First-principles data

film of ScPdSb (100) [F-43m] on bismuth oxychloride (001) [P4/nmm] by r2SCAN+rVV10 with HSE06 band edges → valence-band edge of ScPdSb above that of BiOCl 3.87 eV, conduction-band edge of ScPdSb above that of BiOCl 0.903 eV
strontium germanate (10-1) [C2/c]/titanium dioxide (110) [P42/mnm] junction by r2SCAN+rVV10 → W_sep 0.895 J/m^2, d_min (film–substrate) 1.87 Å, interface dipole potential -1.05 eV